Calculated properties

* Ca2SeF2 in I4/mmm: PBEsol Debye temperature Θ$_{D}$ from the average sound velocity 353.7 K
* B$_{2}$NP in R3m: HSE06 Debye temperature Θ$_{D}$ from the average sound velocity 1253 K